Within PBEsol, a slab model of the (11-20) surface of Ge2Pt2Zn (about 9 Å thick (on the ordered crystal's own axes), with Ni for the outermost Pt) is found to have a mean nearest-neighbour (NN) spacing of 2.436 angstrom, a height difference Δz between the highest and lowest atoms of 6.405 angstrom and a first-neighbor distance from a substitutional site to the film's host atoms of 2.355 angstrom.
Within HSE06, a (1 0 0)-oriented AsIn3SSe2 surface (space group Pmn21) (4.1 Å film) is found to have a mean nearest-neighbour (NN) spacing of 2.473 angstrom, a film thickness t from the outermost nuclear positions of 2.995 angstrom and a shortest nearest-neighbor distance of 2.389 angstrom.
a (1 0 1)-oriented B2FeMn2 surface (space group P4/mbm) (9.0 Å film) was studied in PBEsol, where its mean nearest-neighbour (NN) spacing equals 1.986 angstrom, its film thickness t from the outermost nuclear positions equals 8.408 angstrom and its shortest nearest-neighbor distance equals 1.780 angstrom.
a (0 0 1)-oriented Co4Ge6Mn surface (space group I-42m) (4.3 Å film) was studied in PBEsol, where its mean nearest-neighbour (NN) spacing equals 2.367 angstrom, its film thickness t from the outermost nuclear positions equals 3.658 angstrom and its shortest nearest-neighbor distance equals 2.282 angstrom.
A slab model of the (010) surface of O4TaTi (about 11 Å thick (on the ordered crystal's own axes), with Se for the outermost O) was studied in PBEsol, where its mean nearest-neighbour (NN) spacing equals 2.001 angstrom, its height difference Δz between the highest and lowest atoms equals 11.72 angstrom and its first-neighbor distance from a substitutional site to the film's host atoms equals 2.368 angstrom.
Within r2SCAN, a (0 0 1)-oriented GaRh6Sc5 surface (space group Immm) (6.7 Å film) is found to have a mean nearest-neighbour (NN) spacing of 2.652 angstrom, a film thickness t from the outermost nuclear positions of 4.720 angstrom and a shortest nearest-neighbor distance of 2.592 angstrom.
a (10-10)-oriented Mo3Nb4Ru2 surface (space group P-3m1) (7.7 Å film) was studied in r2SCAN, where its mean nearest-neighbour (NN) spacing equals 2.583 angstrom, its film thickness t from the outermost nuclear positions equals 6.299 angstrom and its shortest nearest-neighbor distance equals 2.502 angstrom.
An atomically thin sheet of Pd2PtSe3Te3 (space group R3) (4 layers) was studied in r2SCAN+D3(BJ), where its mean nearest-neighbour (NN) spacing equals 2.595 angstrom, its height difference Δz between the highest and lowest atoms equals 17.84 angstrom and its mean interlayer distance equals 5.050 angstrom.
The (010) surface of Sc2IrCoGa4 (space group Amm2) (8.1 Å film) was studied in r2SCAN, where its mean nearest-neighbour (NN) spacing equals 2.499 angstrom, its film thickness t from the outermost nuclear positions equals 6.253 angstrom and its shortest nearest-neighbor distance equals 2.365 angstrom.
a (1 0 0)-oriented ClPrTe surface (space group P4/nmm) (4.4 Å film) was studied in PBEsol, where its mean nearest-neighbour (NN) spacing equals 2.944 angstrom, its film thickness t from the outermost nuclear positions equals 3.325 angstrom and its shortest nearest-neighbor distance equals 2.884 angstrom.
The (110) surface of Co5CuGa4 (space group P4/mmm) (8.0 Å film) was studied in r2SCAN, where its mean nearest-neighbour (NN) spacing equals 2.457 angstrom, its film thickness t from the outermost nuclear positions equals 7.370 angstrom and its shortest nearest-neighbor distance equals 2.401 angstrom.
Within r2SCAN, a (1 0 0)-oriented BIn2P3 surface (space group I-4m2) (5.6 Å film) is found to have a mean nearest-neighbour (NN) spacing of 2.270 angstrom, a film thickness t from the outermost nuclear positions of 4.596 angstrom and a shortest nearest-neighbor distance of 1.931 angstrom.
Within r2SCAN, the (10-10) surface of Y3AsS2 (space group P-3m1) (10.2 Å film) is found to have a mean nearest-neighbour (NN) spacing of 2.712 angstrom, a film thickness t from the outermost nuclear positions of 8.942 angstrom and a shortest nearest-neighbor distance of 2.611 angstrom.
Within PBEsol, a (100) film of BaSrAu4 (about 7 Å thick ({11-20} on the underlying hexagonal axes), with Ni for the outermost Au) is found to have a mean nearest-neighbour (NN) spacing of 2.677 angstrom, a height difference Δz between the highest and lowest atoms of 4.587 angstrom and a first-neighbor distance from a substitutional site to the film's host atoms of 2.631 angstrom.
The (110) surface of La3AuS6 (space group P-1) (3.6 Å film) was studied in HSE06, where its mean nearest-neighbour (NN) spacing equals 2.593 angstrom, its film thickness t from the outermost nuclear positions equals 2.432 angstrom and its shortest nearest-neighbor distance equals 2.385 angstrom.
The (111) surface of Ti3Sb (space group Pm-3m) (9.5 Å film) was studied in r2SCAN, where its mean nearest-neighbour (NN) spacing equals 2.802 angstrom, its film thickness t from the outermost nuclear positions equals 7.718 angstrom and its shortest nearest-neighbor distance equals 2.763 angstrom.